HSE gives a neutral scandium-on-zinc antisite defect in Sc3CuZn3Si2 (space group P31m) (27-atom supercell) an electronic density of states near the Fermi level (within about 0.4 eV) of 0.286 states/eV per atom.